* As3Ba2Cu3Sr (R32, rhombohedral): r2SCAN bulk modulus K 59 GPa
* Ba2Bi2Ge (C2/m, monoclinic): PBEsol formation energy from the elements -0.70 eV per atom
* BrCl5Cs2Ge(100) surface (I4mm, tetragonal), 3.7 Å film: HISS computed band gap 4.19 eV
* Pd6Sb3Y2 (P31m, trigonal), substitutional In impurity at the Sb site (InSb), 1 in 9: r2SCAN lattice parameter a 7.650 angstrom, lattice parameter c 4.463 angstrom, average distance from the impurity site to the 5 nearest atoms 2.621 angstrom, volumetric strain based on volume per atom -0.218 %
* Ni5Ti3 (Amm2, orthorhombic): PBEsol average DOS within approximately ±0.4 eV of the Fermi level 0.912 states/eV per atom, enthalpy of mixing ΔH_mix with respect to pure P63/mmc titanium and P63/mmc nickel -398.9 meV atom⁻¹
* BPt2 (Fddd, orthorhombic): PBEsol average DOS within approximately ±0.4 eV of the Fermi level 0.301 states/eV per atom
* O3SSi2 (C2, monoclinic): MACE-MPA-0 (machine-learned potential) G_VRH 30.08 GPa, polycrystalline Young's modulus (Hill) 70.06 GPa, mixing energy relative to SiS2 and SiO2 in the I-42d structure 89.66 meV atom⁻¹, Poisson's ratio νH in the Hill approximation 0.164, polycrystalline longitudinal sound velocity 5.732 km s⁻¹, polycrystalline transverse sound velocity 3.633 km s⁻¹
* MoRu5 (Amm2, orthorhombic), substitutional W impurity at the Mo site (WMo), 1 in 6: r2SCAN+SOC (remark: doubtful: it includes the strain energy of another functional's geometry) substitution energy 0.06 eV
* HfNW (P3m1, trigonal), neutral antisite W on the Hf sublattice (WHf), 27-atom cell, from the pure elements: r2SCAN+SOC defect formation energy 2.40 eV
* CaCl2O4 (Ccce, orthorhombic), two-dimensional crystal, 2 layers: rVV10 computed band gap 2.42 eV
* Cr3C (Pnma), (010) surface, 9.9 Å film: PBEsol average DOS within approximately ±0.2 eV of the Fermi level 1.003 states/eV per atom
* BFeTa(10-10) surface (P-62m, hexagonal), 5.1 Å film: r2SCAN magnetic moment per atom 0.61 μ_B/atom
* Al3Co3Li3Nb2Ta (Imm2, orthorhombic): PBEsol bulk modulus K 158 GPa
* GeO3Sn (P21/c, monoclinic), two-dimensional crystal, 2 layers: vdW-DF3-opt2 electron band mass 0.66 m₀
* Mg6RhAg2 (P-3m1), neutral Rh-on-Ag antisite, 36-atom cell, from the pure elements: PBEsol defect formation energy -0.58 eV
* Cl3CsK2 (Immm, orthorhombic): PET-MAD-S 1.6 (machine-learned potential) G_VRH 9.34 GPa, polycrystalline Young's modulus (Hill) 23.52 GPa, Poisson's ratio νH in the Hill approximation 0.259, polycrystalline longitudinal sound velocity 3.388 km s⁻¹, polycrystalline transverse sound velocity 1.933 km s⁻¹, Debye temperature derived from elastic moduli 195.3 K
* A15 IrTi3, substitutional Pd impurity at the Ti site (PdTi), 1 in 24: HSEsol average DOS within approximately ±0.4 eV of the Fermi level 0.793 states/eV per atom
* AgBi2IrO8 (P2/m, monoclinic): optB88-vdW average DOS within approximately ±0.4 eV of the Fermi level 0.451 states/eV per atom
* NdNi2P2(100) surface (I4/mmm, tetragonal), 3.9 Å film: PBEsol+U+SOC magnetic moment per atom 0.65 μ_B/atom
* BiMoO4(010) surface (Pnc2, orthorhombic), 5.4 Å film: LDA (remark: doubtful: it includes the strain energy of another functional's geometry) E_surf 0.64 J m-2
* Ti2MnTe6 (P-3m1), neutral Te vacancy (site 1 of 3), 36-atom cell: r2SCAN+rVV10 average DOS within approximately ±0.4 eV of the Fermi level 0.389 states/eV per atom, DOS spin polarization near EF 25.28 %, total spin moment per cell 14.26 μ_B, maximum spin magnetic moment on a single atom 3.953 μ_B
* Cl6ReTl2(111) surface (Fm-3m, cubic), 16.9 Å film: PBEsol (remark: not the ground state) maximum spin magnetic moment on a single atom 1.873 μ_B
* MgNZr3 (Pmmm, orthorhombic), neutral antisite Zr on the Mg sublattice (ZrMg), 30-atom cell: HSE06 average DOS within approximately ±0.4 eV of the Fermi level 0.533 states/eV per atom
* C2GeSZr4(11-20) surface (P-6m2, hexagonal), 6.7 Å film: PBEsol vacuum work function 3.18 eV